Compound & System & Method & Remark & Result \\
\hline
free pair of neutral boron and scandium atoms & ΔE = E$_{pair}$ − ΣE_atom, lowest electronic state identified & scalar-relativistic MP2 & not checked against measurements & interaction energy (1.4 Å apart) 2.396 eV; interaction energy (1.5 Å apart) 0.980 eV; interaction energy (1.6 Å apart) 0.043 eV; interaction energy (1.8 Å apart) -1.048 eV \\
free pair of neutral strontium and lutetium atoms & ΔE = E$_{pair}$ − ΣE_atom, lowest electronic state identified & scalar-relativistic CCSD(T) & not checked against measurements; less sure, as one determinant describes the pair poorly & interaction energy (0.5 Å apart) 3171.5 eV; interaction energy (2.2 Å apart) 3.629 eV; interaction energy (2.4 Å apart) 2.093 eV; interaction energy (2.6 Å apart) 1.151 eV; interaction energy (2.8 Å apart) 0.583 eV; interaction energy (3 Å apart) 0.289 eV \\
free pair of neutral chromium and cobalt atoms & ΔE = E$_{pair}$ − ΣE_atom, lowest electronic state identified & scalar-relativistic MP2 & not checked against measurements & interaction energy (0.25 Å apart) 7144.8 eV; interaction energy (0.3 Å apart) 4582.0 eV; interaction energy (0.35 Å apart) 3104.0 eV; interaction energy (0.4 Å apart) 2199.8 eV; interaction energy (0.45 Å apart) 1571.0 eV; interaction energy (0.5 Å apart) 1092.3 eV \\
an isolated pair of neutral Ar atoms & lowest electronic state found, relative to the separate atoms & scalar-relativistic MP2 & the same calculation in r2SCAN missed its lab check on noble gases' repulsion below 80 eV & interaction energy (3.25 Å apart) 0.012 eV \\
free pair of neutral sulfur and bismuth atoms & ΔE = E$_{pair}$ − ΣE_atom, lowest electronic state identified & scalar-relativistic LDA & not checked against measurements & interaction energy (0.7 Å apart) 654.5 eV; interaction energy (0.8 Å apart) 398.4 eV; interaction energy (0.9 Å apart) 249.5 eV \\
free pair of neutral zinc and rhenium atoms & ΔE = E$_{pair}$ − ΣE_atom, lowest electronic state identified & scalar-relativistic LDA & not checked against measurements; lacks spin-orbit coupling, which matters here & interaction energy (1 Å apart) 160.2 eV; interaction energy (1.1 Å apart) 100.0 eV; interaction energy (1.2 Å apart) 63.18 eV; interaction energy (1.3 Å apart) 40.43 eV; interaction energy (1.4 Å apart) 26.03 eV; interaction energy (1.5 Å apart) 16.56 eV \\
free pair of neutral chlorine and iodine atoms & ΔE = E$_{pair}$ − ΣE_atom, lowest electronic state identified & scalar-relativistic ωB97M-V & not checked against measurements & interaction energy (2 Å apart) -1.039 eV; interaction energy (2.2 Å apart) -2.238 eV \\
free pair of neutral phosphorus and gold atoms & ΔE = E$_{pair}$ − ΣE_atom, lowest electronic state identified & scalar-relativistic r2SCAN & not checked against measurements & interaction energy (0.6 Å apart) 935.7 eV; interaction energy (0.7 Å apart) 556.8 eV; interaction energy (0.8 Å apart) 343.1 eV; interaction energy (0.9 Å apart) 211.1 eV; interaction energy (1 Å apart) 130.0 eV; interaction energy (1.1 Å apart) 80.07 eV \\
free pair of neutral magnesium and titanium atoms & ΔE = E$_{pair}$ − ΣE_atom, lowest electronic state identified & scalar-relativistic ωB97M-V & not checked against measurements & interaction energy (0.45 Å apart) 816.1 eV; interaction energy (0.5 Å apart) 596.9 eV; interaction energy (0.6 Å apart) 344.1 eV; interaction energy (0.7 Å apart) 217.5 eV; interaction energy (0.8 Å apart) 147.4 eV; interaction energy (0.9 Å apart) 102.3 eV \\
an isolated pair of neutral Na and Sn atoms & lowest electronic state found, relative to the separate atoms & scalar-relativistic Hartree-Fock & not checked against measurements & interaction energy (0.25 Å apart) 6115.8 eV; interaction energy (0.3 Å apart) 4042.4 eV; interaction energy (0.35 Å apart) 2823.7 eV; interaction energy (0.4 Å apart) 2020.1 eV; interaction energy (0.45 Å apart) 1458.0 eV; interaction energy (0.5 Å apart) 1070.4 eV \\
free pair of neutral aluminum and yttrium atoms & ΔE = E$_{pair}$ − ΣE_atom, lowest electronic state identified & scalar-relativistic LDA & not checked against measurements & interaction energy (0.2 Å apart) 9512.3 eV; interaction energy (0.25 Å apart) 5880.4 eV; interaction energy (0.3 Å apart) 3826.6 eV; interaction energy (0.35 Å apart) 2619.8 eV; interaction energy (0.4 Å apart) 1876.6 eV; interaction energy (0.45 Å apart) 1387.9 eV \\
free pair of neutral magnesium and tellurium atoms & ΔE = E$_{pair}$ − ΣE_atom, lowest electronic state identified & scalar-relativistic CCSD(T) & not checked against measurements; the basis may hold a barely bound electron too tightly & interaction energy (0.4 Å apart) 2236.4 eV \\
an isolated pair of neutral Al and Rh atoms & lowest electronic state found, relative to the separate atoms & scalar-relativistic LDA & not checked against measurements & interaction energy (0.2 Å apart) 10587.5 eV; interaction energy (0.25 Å apart) 6484.9 eV; interaction energy (0.3 Å apart) 4247.2 eV; interaction energy (0.35 Å apart) 2947.0 eV; interaction energy (0.4 Å apart) 2111.3 eV; interaction energy (0.45 Å apart) 1515.6 eV \\
an isolated pair of neutral H and O atoms & lowest electronic state found, relative to the separate atoms & scalar-relativistic ωB97M-V & not checked against measurements & interaction energy (0.6 Å apart) 4.619 eV; interaction energy (0.7 Å apart) -1.015 eV; interaction energy (0.8 Å apart) -3.553 eV \\
free pair of neutral magnesium and niobium atoms & ΔE = E$_{pair}$ − ΣE_atom, lowest electronic state identified & scalar-relativistic CCSD(T) & not checked against measurements; less sure, as one determinant describes the pair poorly & interaction energy (0.6 Å apart) 552.6 eV; interaction energy (0.7 Å apart) 328.2 eV; interaction energy (0.8 Å apart) 210.2 eV \\
free pair of neutral cesium and lead atoms & ΔE = E$_{pair}$ − ΣE_atom, lowest electronic state identified & scalar-relativistic CCSD(T) & not checked against measurements; lacks spin-orbit coupling, which matters here & interaction energy (2 Å apart) 10.67 eV; interaction energy (2.2 Å apart) 5.279 eV; interaction energy (2.4 Å apart) 2.460 eV; interaction energy (2.6 Å apart) 1.007 eV; interaction energy (2.8 Å apart) -0.159 eV; interaction energy (3 Å apart) -0.817 eV \\